Simulation summary

compound & system & theory & remark & result \\
\hline
amorphous In-Ga-Zn oxide (In:Ga:Zn = 1:1:4) & Zn atom (neighbours O at 1.92, 1.97, 1.99 and 2.03 Å; H at 2.02 Å; nearest metal Zn at 2.94 Å; 2.02 Å from the defect) at interstitial H (charge 0; as H on metal; nearest metals Zn at 1.8 Å, Zn at 2.0 Å, In at 2.4 Å, Zn at 2.6 Å and In at 3.0 Å) & r²SCAN & a learned potential made the glass; the structure isn't a minimum in HSE06; this form is never the stable one in HSE06 & net s spin on the atom (in its PAW sphere) -0.005 electrons; net p spin on the atom (in its PAW sphere) -0.003 electrons; net d spin on the atom (in its PAW sphere) 0.038 electrons \\
amorphous InGaZnO4 (cooled at 3 K/ps) & H atom (neighbours Zn at 1.66 Å (which has 4 O); nearest O at 2.10 and 2.19 Å) at interstitial H (charge 0; as H on metal; nearest metals Zn at 1.7 Å, Ga at 2.2 Å, Ga at 2.7 Å, In at 2.9 Å and Zn at 3.2 Å) & LAK on r²SCAN geometries & a learned potential made the glass; this form is never the stable one in HSE06 & net s spin on the atom (in its PAW sphere) 0.209 electrons \\
amorphous In-Ga-Zn oxide (In:Ga:Zn = 2:1:2) & In atom (neighbours O at 2.03, 2.13, 2.17 and 2.35 Å; nearest metal In at 3.00 Å; 2.27 Å from the defect) with the most spin in its sphere at an O vacancy (charge +1; the missing O was bonded to 2 In and 2 Zn; nearest metals In at 2.3 Å, In at 2.3 Å, Zn at 2.7 Å, Zn at 3.1 Å and In at 3.7 Å) & HSE06 on r²SCAN geometries & a learned potential made the glass; it may ionize in a larger cell; this form is never the stable one in HSE06 & net s spin on the atom (in its PAW sphere) 0.150 electrons; net p spin on the atom (in its PAW sphere) 0.064 electrons; net d spin on the atom (in its PAW sphere) 0.000 electrons \\
amorphous Ga$_{2}$O$_{3}$ (a-Ga$_{2}$O$_{3}$) & Ga atom (neighbours O at 1.82, 1.83, 1.87 and 1.88 Å; nearest metal Ga at 2.90 Å; 4.58 Å from the defect) at an O vacancy holding one H (charge 0; as H on metal; the missing O was bonded to 4 Ga; nearest metals Ga at 1.6 Å, Ga at 2.0 Å, Ga at 2.2 Å, Ga at 2.2 Å and Ga at 3.3 Å) & r²SCAN & a learned potential made the glass; it may ionize in a larger cell; this form is never the stable one in HSE06 & net s spin on the atom (in its PAW sphere) 0.005 electrons; net p spin on the atom (in its PAW sphere) 0.005 electrons; net d spin on the atom (in its PAW sphere) 0.001 electrons \\
amorphous In-Ga-Zn-O (In:Ga:Zn = 1:3:2) & In atom (neighbours O at 2.10, 2.13, 2.19, 2.27 and 2.45 Å; H at 1.99 Å; nearest metal Ga at 3.00 Å; 1.99 Å from the defect) at an O vacancy holding one H (charge 0; as H on metal; the missing O was bonded to 1 In and 2 Ga; nearest metals Ga at 1.6 Å, Ga at 1.9 Å, In at 2.5 Å, Zn at 3.3 Å and In at 3.5 Å) & LAK on r²SCAN geometries & a learned potential made the glass; it may ionize in a larger cell; this form is never the stable one in HSE06 & net s spin on the atom (in its PAW sphere) 0.024 electrons; net p spin on the atom (in its PAW sphere) 0.030 electrons; net d spin on the atom (in its PAW sphere) 0.007 electrons \\
amorphous In-Ga-Zn-O (In:Ga:Zn = 1:2:1) & O atom (neighbours Ga at 1.94 Å (which has 5 O), Zn at 2.02 Å (4 O), Ga at 2.03 Å (4 O), In at 2.31 Å (4 O); 1.83 Å from the defect) at an O vacancy holding one H (charge 0; as H on metal; the missing O was bonded to 1 In and 2 Ga; nearest metals In at 1.5 Å, Ga at 1.8 Å, Zn at 2.3 Å, Ga at 2.8 Å and Zn at 3.7 Å) & HSE06 on r²SCAN geometries & a learned potential made the glass; this form is never the stable one in HSE06 & net s spin on the atom (in its PAW sphere) 0.005 electrons; net p spin on the atom (in its PAW sphere) 0.070 electrons \\
amorphous gallium zinc oxide with an atomic Ga:Zn ratio of 1:2 & O atom (neighbours Ga at 1.83 Å (which has 3 O), Ga at 1.85 Å (4 O), Zn at 1.92 Å (4 O); 2.79 Å from the defect) at an O vacancy (charge +1; the missing O was bonded to 1 Ga and 3 Zn; nearest metals Ga at 1.6 Å, Zn at 2.0 Å, Zn at 2.2 Å, Zn at 2.3 Å and Zn at 3.2 Å) & r²SCAN & a learned potential made the glass; this form is never the stable one in HSE06 & net s spin on the atom (in its PAW sphere) 0.007 electrons; net p spin on the atom (in its PAW sphere) 0.039 electrons \\
amorphous In-Ga-Zn-O (In:Ga:Zn = 1:3:6) & Zn atom (neighbours O at 1.84, 1.89 and 1.91 Å; nearest metal Zn at 2.97 Å; 4.65 Å from the defect) at an O vacancy (charge +1; the missing O was bonded to 1 Ga and 3 Zn; nearest metals Zn at 1.8 Å, Ga at 1.8 Å, Zn at 2.4 Å, Zn at 2.7 Å and Zn at 3.3 Å) & HSE06 on r²SCAN geometries & a learned potential made the glass; this form is never the stable one in HSE06 & net s spin on the atom (in its PAW sphere) 0.003 electrons; net p spin on the atom (in its PAW sphere) 0.004 electrons; net d spin on the atom (in its PAW sphere) 0.002 electrons \\
amorphous In-Ga-Zn oxide (In:Ga:Zn = 2:1:3) & Zn atom (neighbours O at 1.96, 1.99, 2.01 and 2.04 Å; nearest metal Zn at 2.80 Å; 2.01 Å from the defect) at an O vacancy (charge +1; the missing O was bonded to 2 In and 2 Zn; nearest metals Zn at 2.0 Å, In at 2.0 Å, In at 2.4 Å, Zn at 2.8 Å and In at 3.4 Å) & LAK on r²SCAN geometries & a learned potential made the glass; it may ionize in a larger cell; this form is never the stable one in HSE06 & net s spin on the atom (in its PAW sphere) 0.002 electrons; net p spin on the atom (in its PAW sphere) 0.002 electrons; net d spin on the atom (in its PAW sphere) 0.007 electrons \\
amorphous Ga-Zn oxide (Ga:Zn = 1:1) & H atom (neighbours Zn at 1.69 Å (which has 3 O), Zn at 1.69 Å (3 O); nearest O at 2.68 and 2.79 Å) at an O vacancy holding one H (charge 0; as H on metal; the missing O was bonded to 2 Ga and 2 Zn; nearest metals Zn at 1.9 Å, Zn at 2.0 Å, Ga at 2.4 Å, Ga at 2.4 Å and Zn at 3.1 Å) & HSE06 on r²SCAN geometries & a learned potential made the glass; this form is never the stable one in HSE06 & net s spin on the atom (in its PAW sphere) 0.002 electrons \\
amorphous In-Ga-Zn oxide (In:Ga:Zn = 1:4:1) & Ga atom (neighbours O at 1.82, 1.84 and 1.86 Å; nearest metal Ga at 2.94 Å; 1.88 Å from the defect) with the most spin in its sphere at an O vacancy (charge +1; the missing O was bonded to 1 In and 1 Ga; nearest metals Ga at 1.9 Å, In at 1.9 Å, Ga at 2.7 Å, Zn at 3.0 Å and Ga at 3.6 Å) & r²SCAN & a learned potential made the glass; this form is never the stable one in HSE06 & net s spin on the atom (in its PAW sphere) 0.068 electrons; net p spin on the atom (in its PAW sphere) 0.093 electrons; net d spin on the atom (in its PAW sphere) 0.010 electrons \\
amorphous In-Ga-Zn-O (In:Ga:Zn = 3:2:1) & In atom (neighbours O at 2.04, 2.07, 2.14 and 2.14 Å; H at 2.43 Å; nearest metal Ga at 3.25 Å; 2.43 Å from the defect) at interstitial H (charge 0; as H on metal; nearest metals Ga at 1.9 Å, In at 2.4 Å, In at 2.5 Å, In at 2.6 Å and Ga at 2.9 Å) & LAK on r²SCAN geometries & a learned potential made the glass; this form is never the stable one in HSE06 & net s spin on the atom (in its PAW sphere) -0.005 electrons; net p spin on the atom (in its PAW sphere) -0.005 electrons; net d spin on the atom (in its PAW sphere) 0.002 electrons \\